{"formula": "monoclinic Sn3Ge3Se2S2Te2", "sg": "No. 8", "xc": "GGA-PBEsol", "isotropic aggregate V_S [km s⁻¹]": 2.011, "Debye temperature derived from elastic moduli [K]": 228.2}
{"formula": "orthorhombic Ta6AgAu3", "sg": "No. 38", "xc": "PET-OMat-S (machine-learned potential)", "isotropic aggregate V_S [km s⁻¹]": 1.944, "Debye temperature derived from elastic moduli [K]": 248.7}
{"formula": "tetragonal ordered In0.2Al0.8P0.2Sb0.8", "sg": "No. 82", "xc": "GGA-PBEsol", "isotropic aggregate V_S [km s⁻¹]": 2.596, "Debye temperature derived from elastic moduli [K]": 283.6}
{"formula": "monoclinic Na2Al2OSe3", "sg": "No. 5", "xc": "GGA-PBEsol", "isotropic aggregate V_S [km s⁻¹]": 2.027, "Debye temperature derived from elastic moduli [K]": 242.1}
{"formula": "monoclinic Ni2TaPO7", "sg": "No. 8", "xc": "GGA-PBEsol", "remark": "not the ground state", "isotropic aggregate V_S [km s⁻¹]": 2.802, "Debye temperature derived from elastic moduli [K]": 413.1}
{"formula": "C2GeSi7", "sg": "Imm2", "xc": "GGA-PBEsol", "isotropic aggregate V_S [km s⁻¹]": 4.819, "Debye temperature derived from elastic moduli [K]": 632.5}
{"formula": "orthorhombic ordered Ga0.4Al0.6P", "sg": "No. 44", "xc": "r²SCAN", "isotropic aggregate V_S [km s⁻¹]": 4.220, "Debye temperature derived from elastic moduli [K]": 510.4}
{"formula": "monoclinic ordered Cs0.5Rb0.5LiSnS2", "sg": "No. 8", "xc": "r²SCAN", "isotropic aggregate V_S [km s⁻¹]": 1.555, "Debye temperature derived from elastic moduli [K]": 168.9}
{"formula": "Sn7Pb", "sg": "P-43m", "xc": "PET-MAD-S 1.6 (machine-learned potential)", "isotropic aggregate V_S [km s⁻¹]": 1.731, "Debye temperature derived from elastic moduli [K]": 173.6}
{"formula": "Ca3SrO4", "sg": "Cmmm", "xc": "GGA-PBEsol", "isotropic aggregate V_S [km s⁻¹]": 4.317, "Debye temperature derived from elastic moduli [K]": 584.1}
{"formula": "tetragonal Ba2SrMgAg2", "sg": "No. 139", "xc": "PET-MAD-S 1.6 (machine-learned potential)", "isotropic aggregate V_S [km s⁻¹]": 1.629, "Debye temperature derived from elastic moduli [K]": 166.3}
{"formula": "trigonal NaLiZrF6", "sg": "No. 149", "xc": "GGA-PBEsol", "isotropic aggregate V_S [km s⁻¹]": 2.768, "Debye temperature derived from elastic moduli [K]": 395.1}
{"formula": "hexagonal BaPb5Sr2Ta4O18", "sg": "No. 174", "xc": "SevenNet-0 (machine-learned potential)", "isotropic aggregate V_S [km s⁻¹]": 1.788, "Debye temperature derived from elastic moduli [K]": 234.7}
{"formula": "Mg2CdHgZnTe5", "sg": "Cm", "xc": "GGA-PBEsol", "isotropic aggregate V_S [km s⁻¹]": 1.619, "Debye temperature derived from elastic moduli [K]": 169.5}
{"formula": "rhombohedral ordered Ga0.4Al0.2In0.4N", "sg": "No. 160", "xc": "GGA-PBEsol", "isotropic aggregate V_S [km s⁻¹]": 3.521, "Debye temperature derived from elastic moduli [K]": 500.7}
{"formula": "orthorhombic ZrTiVO", "sg": "No. 71", "xc": "PET-OMat-S (machine-learned potential)", "isotropic aggregate V_S [km s⁻¹]": 2.624, "Debye temperature derived from elastic moduli [K]": 357.2}
{"formula": "monoclinic MgZn5S2Te4", "sg": "No. 8", "xc": "GGA-PBEsol", "isotropic aggregate V_S [km s⁻¹]": 2.172, "Debye temperature derived from elastic moduli [K]": 246.0}
{"formula": "orthorhombic Ca3SeC3", "sg": "No. 65", "xc": "PBEsol+D4", "isotropic aggregate V_S [km s⁻¹]": 3.044, "Debye temperature derived from elastic moduli [K]": 372.1}
{"formula": "cubic ordered Mg0.75Hg0.25Te", "sg": "No. 215", "xc": "GGA-PBEsol", "isotropic aggregate V_S [km s⁻¹]": 1.575, "Debye temperature derived from elastic moduli [K]": 163.4}
{"formula": "monoclinic In3Al2GaP5Bi", "sg": "No. 8", "xc": "GGA-PBEsol", "isotropic aggregate V_S [km s⁻¹]": 2.618, "Debye temperature derived from elastic moduli [K]": 299.6}
{"formula": "HfPb2GeO8", "sg": "Cmm2", "xc": "r²SCAN", "isotropic aggregate V_S [km s⁻¹]": 3.070, "Debye temperature derived from elastic moduli [K]": 441.7}
{"formula": "LaMn2O6", "sg": "P-31m", "xc": "r²SCAN", "isotropic aggregate V_S [km s⁻¹]": 3.067, "Debye temperature derived from elastic moduli [K]": 447.6}
{"formula": "orthorhombic AlGa4N3O3", "sg": "No. 25", "xc": "GGA-PBEsol", "isotropic aggregate V_S [km s⁻¹]": 3.114, "Debye temperature derived from elastic moduli [K]": 452.0}
{"formula": "triclinic BaBTe3", "sg": "No. 1", "xc": "r²SCAN", "isotropic aggregate V_S [km s⁻¹]": 1.240, "Debye temperature derived from elastic moduli [K]": 124.6}